LaZnIn (P6<sub>3</sub>mc, #186), Ge substituting for In, sublattice concentration 1/8 / DFT-r2SCAN / unit-cell parameter a: 4.734 Å / c-axis lattice parameter: 7.864 Å / avg. dopant–NN distance (3 neighbors): 2.755 Å / relative change in volume per atom: -1.412 %
CaCu<sub>2</sub>Ga<sub>3</sub> (P6/mmm, #191) / DFT-r2SCAN / unit-cell parameter a: 5.316 Å / c-axis lattice parameter: 4.052 Å
Ti2V2C3N (R-3m), Fe substituting for V, 1 in 8 / DFT-r2SCAN / unit-cell parameter a: 2.982 Å / c-axis lattice parameter: 28.99 Å / avg. dopant–NN distance (6 neighbors): 2.071 Å / relative change in volume per atom: -0.338 %
chalcopyrite cadmium silicon arsenide, Rh substituting for Si, sublattice concentration 1/8 / DFT-r2SCAN / unit-cell parameter a: 5.925 Å / c-axis lattice parameter: 10.95 Å / avg. dopant–NN distance (4 neighbors): 2.365 Å / relative change in volume per atom: 0.223 %